{"compound": "hydroxylated α-cristobalite SiO2(101) with 4.9 single silanols per nm²", "system": "reaction O-Hf(NEtMe)3* + H → O-Hf(NEtMe)2(NMeCHMe)* + H2 (hydrogen abstraction by a radical; following O-H* + Hf(NEtMe)4 → O-Hf(NEtMe)3* + HNEtMe; the grafted Hf is bonded to one O and one OH of the surface), 1.63 nm² supercell", "method": "ωB97M-V//r²SCAN+rVV10", "remark": "not checked against measurements; no saddle was found", "overall barrier height, largest energy difference between any state and a later, higher one, counting desorption [eV]": 0.17}
{"compound": "low-density amorphous InGaZnO4 (5.24 g/cm³)", "system": "O atom (bonded to 2 In and 1 Ga at 1.79 to 2.11 Å), pristine, quenched model 4", "method": "r²SCAN", "remark": "such values missed their lab check; a learned potential made the glass", "nuclear quadrupole coupling constant C_Q of ¹⁷O [MHz]": 5.75, "electric-field-gradient (EFG) asymmetry η": 0.57}